First-principles data

rev-vdW-DF2 gives CC(C)O adsorbed on Mo(321) a total net Bader charge summed over the adsorbate atoms of -2.41 e, a ΔΦ upon adsorption (1 adsorbate per 1.11 nm²) of 0.21 eV and a highest unscaled harmonic adsorbate frequency ω_max of 1130 cm-1.

HSE06 predicts that Mo on Si's site in 4H-SiC (P63mc) (on the quasi-cubic site of Si, net spin 0 μB at charge +2 and 1 μB at charge +1) (remark: such values missed their lab check) has a relaxation energy in charge state +2, from the equilibrium geometry of charge state +1 of 0.33 eV, a S (q = +2, from the q = +1 geometry) of 4.0, a 1D effective phonon energy ħΩ, charge +2, +2/+1 CCD of 75 meV, a relaxation energy in charge state +1, from the equilibrium geometry of charge state +2 of 0.33 eV, a S (q = +1, from the q = +2 geometry) of 4.0 and a 1D effective phonon energy ħΩ, charge +1, +2/+1 CCD of 75 meV.